GeSbTe3 [Cm, monoclinic] by DFT (LDA) => density of electronic states g(E) within roughly 0.4 eV on either side of the Fermi level 0.533 states/eV per atom
La2FePdO6 [R-3, rhombohedral] by DFT-PBEsol (remark: not the ground state) => V/N 12.0 A^3/atom
TiTe5 [Cmcm, orthorhombic] by r2SCAN+D3(BJ) => heat of formation -0.40 eV atom⁻¹
SrTlO2Br [P21/m], (001) surface, 16.4 Å film by optPBE-vdW (remark: doubtful: it includes the strain energy of another functional's geometry) => surface energy per unit area 0.60 J/m2
Sn4Sb3Te [Cmmm, orthorhombic], neutral vacancy on the tin sublattice (next to 5 Sb and 1 Te), 32-atom cell by DFT (LDA) => density of electronic states g(E) within roughly 0.4 eV on either side of the Fermi level 0.485 states/eV per atom
Ba4Zn2In (10-11) surface [R-3m, rhombohedral], 9.8 Å film by DFT-r2SCAN => avg. NN distance rNN 3.221 Å, extent of the slab's atomic coordinates along the surface normal 8.348 Å, shortest interatomic distance 2.457 Å
ordered BaSr0.5Ca0.5Bi [P-4m2, tetragonal] by DFT-r2SCAN => vt (polycrystal) 1.558 km s⁻¹, elastic Debye temperature θD 149.5 K
Ca2Mn2VO8 [C2, monoclinic] by DFT-r2SCAN => net spin moment 0.54 Bohr magnetons per atom
Mn3AuN [Pm-3m, cubic] by DFT-PBEsol (remark: not the ground state) => density of electronic states g(E) within roughly 0.4 eV on either side of the Fermi level 0.721 states/eV per atom, spin polarisation near the Fermi level -9.01 %, largest single-site spin moment (m_max) 2.911 μB
Sr3AsSb [Pmmn, orthorhombic] by DFT-HSE06 => calculated energy gap 1.44 eV
zinc aluminate spinel, niobium substitutional on aluminum, 1 in 8 by DFT-r2SCAN => substitution energy E_sub 4.14 eV
Sc6Ge2PTe3 [C2/m, monoclinic], neutral vacancy on the scandium sublattice (site 1 of 2), 36-atom cell, from the pure elements by PET-MAD-S 1.6 (machine-learned potential) => formation energy E_f 3.74 eV
PdCuAu6 [I4/mmm, tetragonal] by DFT-PBEsol (remark: doubtful: it relaxed to a cell whose proportions differ from the given one's by over 8%) => density of electronic states g(E) within roughly 0.4 eV on either side of the Fermi level 0.348 states/eV per atom
La8Ge5Bi [I-4, tetragonal], neutral vacancy on the lanthanum sublattice (10-fold site), 28-atom cell, from the pure elements by rev-vdW-DF2 (remark: doubtful: it includes the strain energy of another functional's geometry) => formation energy E_f 2.65 eV
La2Rh3PtP4 [C222, orthorhombic] by DFT-r2SCAN => cell parameter a 5.981 Å, b 5.991 Å, unit-cell parameter c 9.589 Å
InGeTe3 (010) surface [P21/m, monoclinic], 8.5 Å film by vdW-DF3-opt1 => density of electronic states g(E) within roughly 0.2 eV on either side of the Fermi level 0.462 states/eV per atom
La2Pd3AgGe4 [C222, orthorhombic], gallium substitutional on germanium (site 1 of 3), 1 in 12 by DFT-PBEsol => substitution energy E_sub 0.00 eV
ordered HfTa0.5Nb0.5Ge [Immm, orthorhombic] by SevenNet-l3i5 (machine-learned potential) => minimum optical phonon frequency ω_min at the Γ point (imaginary modes negative) 81.59 cm^-1
Hf3Au4 [I4/mmm, tetragonal] by DFT-r2SCAN => cell parameter a 3.510 Å, D_calc 16.64 g cm⁻³, mean separation ⟨d⟩ between hafnium and its 5 closest neighbors 2.887 Å
HfVO4 (001) surface [P21/c, monoclinic], 14.6 Å film by DFT-HSE06 => largest single-site spin moment (m_max) 1.645 μB
Au6In2Bi3Sb [Pm, monoclinic] by GAM (remark: doubtful: it includes the strain energy of another functional's geometry) => Au3InBi2–Au3InSb2 mixing energy (Cmcm endmembers as reference) -1.711 meV atom⁻¹
ordered SnSe1.5Te0.5 [Pm, monoclinic], neutral tellurium antisite on the tin site (next to 5 Se and 1 Te), 24-atom cell, from the pure elements by r2SCAN+D3(BJ) => formation energy E_f 1.20 eV
ordered Ga0.5Al0.5As0.25Sb0.75 [Cm, monoclinic], neutral aluminum antisite on the gallium site (site 4 of 4), 48-atom cell, from the pure elements by DFT-HSE06 (remark: doubtful: it includes the strain energy of another functional's geometry) => formation energy E_f -0.07 eV
HfPd2Au6, (100) film, about 12 Å thick (on the ordered crystal's own axes), with Cu for the outermost Au by HSEsol => WF 4.55 eV